{"compound": "ordered In₀.₂₅Ga₀.₇₅As₀.₅Sb₀.₂₅P₀.₂₅", "space_group": "No. 6", "system": "m/n superlattice, m = 1, n = 1", "method": "PET-OMAD-S (machine-learned potential)", "ΔEf [eV atom⁻¹]": -0.2}
{"compound": "MoSeTe", "system": "two-dimensional crystal, 2L, θ = 180°, Te-over-hollow registry", "method": "revPBE", "remark": "doubtful", "CBM depth below vacuum [eV]": 4.7}
{"compound": "Ga2InN3", "space_group": "P3m1", "method": "AM05", "electron effective mass m* [m0]": 0.08}
{"compound": "ordered MoTe₀.₅S₀.₅Se", "space_group": "No. 160", "system": "m/n superlattice, m = 2, n = 2", "method": "LAK", "remark": "doubtful: it includes the strain energy of another functional's geometry", "ΔEf [eV atom⁻¹]": -0.5}
{"compound": "ordered BaTe₀.₅Se₀.₅", "space_group": "No. 129", "system": "m/n superlattice, m = 2, n = 2", "method": "PBEsol", "hole eff. mass (directional harmonic avg.) [m0]": 0.362}
{"compound": "CaLaBi", "space_group": "Cmm2", "system": "2 + 2 superlattice", "method": "PBE", "remark": "doubtful: it includes the strain energy of another functional's geometry", "ΔEf [eV atom⁻¹]": -0.7}
{"compound": "HfCo2Si", "space_group": "P4/mmm", "method": "PBEsol", "ΔEf [eV atom⁻¹]": -0.5}
{"compound": "AsBaBr", "space_group": "No. 9", "method": "r2SCAN", "remark": "doubtful: it includes the strain energy of another functional's geometry", "ΔEf [eV atom⁻¹]": -1.2}
{"compound": "AgGaSeTe", "space_group": "No. 156", "method": "PBE", "computed E_gap [eV]": 0.0}
{"compound": "Hg2MgZnSe2Te2", "space_group": "Pmm2", "system": "1 + 1 superlattice", "method": "PBE+D3(BJ)", "remark": "doubtful: the gap is so narrow that the bands may be crossed or inverted", "computed E_gap [eV]": 0.0}
{"compound": "GeBrI", "system": "sheet, two layers, turned 180°, I over Br", "method": "LDA", "interlayer binding energy of the bilayer [J/m^2]": 0.075}
{"compound": "ordered Hf₀.₅Ti₀.₅O₂", "space_group": "No. 65", "system": "m/n superlattice, m = 1, n = 1", "method": "PBEsol", "average bond length from Hf to its 6 closest atoms [Å]": 2.062}
{"compound": "MnPb₂Se₂Te", "space_group": "No. 156", "method": "HSE06", "computed E_gap [eV]": 0.5}
{"compound": "ordered W₀.₅Mo₀.₅Ru₃", "space_group": "No. 187", "method": "PBE", "a-axis length [Å]": 5.499, "c [Å]": 4.361, "theoretical density [g cm⁻³]": 12.89, "average nearest-neighbour interatomic distance [Å]": 2.697, "average bond length from Ru to its 12 closest atoms [Å]": 2.723}
{"compound": "CuPd", "space_group": "P4/nmm", "system": "2 + 2 superlattice", "method": "PBE", "theoretical density [g cm⁻³]": 10.31, "average nearest-neighbour interatomic distance [Å]": 2.578, "a-axis length [Å]": 2.761, "c [Å]": 7.176, "average bond length from Pd to its 12 closest atoms [Å]": 2.741, "average bond length from Cu to its 12 closest atoms [Å]": 2.639}
{"compound": "SeTeW", "system": "two-dimensional crystal, parallel bilayer, Te-on-Se stacking", "method": "PBE+D3(BJ)", "remark": "doubtful", "ionization energy [eV]": 5.3}